Calculated properties

Formula & Space group & Functional & Result \\
\hline
intermetallic Mg2VRh3 & No. 123 & r2SCAN meta-GGA & Mg-site V_zz 0.06 ×10²¹ V/m²; (V_xx − V_yy)/V_zz at the Mg site 0.00; size of the Mg NMR quadrupolar coupling C_Q 0.273 MHz; position of the highest-frequency peak in the magnesium NQR spectrum 0.082 MHz; V-site V_zz 1.87 ×10²¹ V/m²; (V_xx − V_yy)/V_zz at the V site 0.00 \\
intermetallic RuAuAl2 & No. 65 & r2SCAN meta-GGA & ω_p 5.84 eV; Fermi-surface rms average of v_F 7.69 ×10⁵ m/s; ρ_0 × λ 11.6 ×10⁻¹⁶ Ω m²; ω_p,min 4.61 eV; maximum plasma energy ħω_p 7.34 eV; resistivity–mean free path product along the best axis 7.24 ×10⁻¹⁶ Ω m² \\
K4Tb3YS8 & R-3m & r2SCAN+rVV10 & Y–S nearest-neighbor distance 2.76 Å; Tb–S nearest-neighbor distance 2.77 Å; K–S nearest-neighbor distance 3.16 Å \\
barium indium aluminum germanide (Ba2InAl4Ge3) & No. 115 & r2SCAN meta-GGA & Al 3p orbital occupancy per atom 2.1; aluminum 3p band centre (filled states only, Fermi level at zero) -4.14 eV; Ge 4s orbital occupancy per atom 1.4; germanium 4s band centre (filled states only, Fermi level at zero) -8.93 eV; Ge 4p orbital occupancy per atom 3.1; germanium 4p band centre (filled states only, Fermi level at zero) -3.46 eV \\
barium rhodium antimonide (Ba2Rh2Sb) & No. 15 & r2SCAN+rVV10 & bare conduction-electron plasma energy E_p 1.63 eV; minimum unscreened plasma energy over polarizations 1.29 eV; lowest plasmon energy 10.82 eV; solar absorptance α_s (opaque) 49 %; visible transmittance T_vis at a film thickness of 10 nm 28 %; width of the photon-energy range with hyperbolic dispersion 0.00 eV \\
Sc7Pd2Se2 & Imm2 & r2SCAN meta-GGA & single-crystal elastic constant C44 33.3 GPa; single-crystal elastic constant C55 44.6 GPa; single-crystal elastic constant C66 53.5 GPa \\
iridium zinc gallium boride (Ir5Zn2GaB2) & No. 127 & r2SCAN meta-GGA & formation energy -0.33 eV atom⁻¹ \\
Ac2InSbO7 & Imma & r2SCAN meta-GGA & In-site V_zz -9.91 ×10²¹ V/m²; (V_xx − V_yy)/V_zz at the In site 0.42; size of the In NMR quadrupolar coupling C_Q 185 MHz; position of the highest-frequency peak in the indium NQR spectrum 30.4 MHz; Sb-site V_zz 13.0 ×10²¹ V/m²; (V_xx − V_yy)/V_zz at the Sb site 0.20 \\
Hf3Fe4Ge2Si2 & No. 71 & r2SCAN meta-GGA & formation energy -0.52 eV atom⁻¹ \\
intermetallic ScInSn & No. 63 & r2SCAN meta-GGA & mean Sc Bader volume 13.0 Å3; mean In Bader volume 25.6 Å3; mean Sn Bader volume 30.9 Å3 \\
intermetallic MnCo3 & No. 59 & r2SCAN meta-GGA & Mn-site V_zz 0.47 ×10²¹ V/m²; (V_xx − V_yy)/V_zz at the Mn site 0.94; size of the Mn NMR quadrupolar coupling C_Q 3.76 MHz; position of the highest-frequency peak in the manganese NQR spectrum 1.00 MHz \\
lanthanum gallium americium oxide (La3Ga4AmO12) & No. 6 & r2SCAN meta-GGA & formation energy -2.88 eV atom⁻¹ \\
intermetallic Sr2Zn3GaSn4 & No. 115 & r2SCAN meta-GGA & calculated energy gap 0.00 eV \\
ZrMoB3 & Cmcm & r2SCAN meta-GGA & mean atoms-in-molecules (AIM) charge on Zr 1.68 e; mean atoms-in-molecules (AIM) charge on Mo 0.74 e; mean atoms-in-molecules (AIM) charge on B -0.81 e \\
intermetallic Ca2Pd2Ag3 & No. 12 & r2SCAN meta-GGA & nearest-neighbour spacing d(Pd–Pd) 2.65 Å; Pd–Ag nearest-neighbor distance 2.72 Å; nearest-neighbour spacing d(Ag–Ag) 2.77 Å; Ca–Pd nearest-neighbor distance 2.85 Å \\
lithium plutonium iodide (LiPuI4) & No. 10 & r2SCAN+rVV10 & formation energy -1.38 eV atom⁻¹ \\